First-principles data

baddeleyite (ZrO₂), Pd_Zr center, charge -3, spin 1/2, about C1 symmetry, nucleus: Zr with 7 O at 1.96 to 2.31 Å, 3.69 Å from the atom with the most spin by PBEsol on HSE06 geometries (remark: hardly checked against measurements for such a metal; the isotropic part lacks core polarization) -> axial ⁹¹Zr hyperfine coupling b (A∥ = a + 2b) 0.83 MHz